Computed values

Formula  System  Method  Remark  Result
Al(CH3)3Br* → Al(CH3)3* + Br* on the Al-terminated Al3Ta(110) surface  -  harmonic transition-state theory on r2SCAN+rVV10//rev-vdW-DF2  the same calculation in rev-vdW-DF2 missed its lab check on barriers; only an estimate, as no saddle converged  log10 k_fwd (s⁻¹) at 200 °C 10.4; log10 k_fwd (s⁻¹) at 300 °C 11.1; log10 k_fwd (s⁻¹) at 400 °C 11.5; log10 of the reverse reaction rate per site in s⁻¹ at unit coverages and 300 °C 6.8
reaction cyclo[C(CH2CH3)CH(O)CHCHCHCH]* → PhEt* + O* on Ru(10-15)  PhEt: ethylbenzene  harmonic transition-state theory on RPBE//rev-vdW-DF2  -  log10 k_fwd (s⁻¹) at 200 °C 12.6; log10 k_fwd (s⁻¹) at 300 °C 12.8; log10 k_fwd (s⁻¹) at 400 °C 12.9; log10 of the reverse reaction rate per site in s⁻¹ at unit coverages and 300 °C -3.5
SiClF3* → SiF3* + Cl* on the Si-terminated Mo5Si3(110) surface  -  harmonic transition-state theory on RPBE//rev-vdW-DF2  the reactant is unbound in this method, so this means little  log10 k_fwd (s⁻¹) at 200 °C 3.4; log10 k_fwd (s⁻¹) at 300 °C 4.8; log10 k_fwd (s⁻¹) at 400 °C 5.9
surface reaction Rh(CH3)(CO)2(ads) + H(ads) → Rh(CO)2(ads) + CH4(ads) on Al/Rh-terminated RhAl(110)  -  harmonic transition-state theory on optB88-vdW//rev-vdW-DF2  the same calculation in rev-vdW-DF2 missed its lab check on barriers  lg(k_f/s⁻¹) at 200 °C, site-normalised, unit coverages 4.6; lg(k_f/s⁻¹) at 300 °C, site-normalised, unit coverages 6.2; lg(k_f/s⁻¹) at 400 °C, site-normalised, unit coverages 7.2; log10 of the reverse reaction rate per site in s⁻¹ at unit coverages and 300 °C -1.0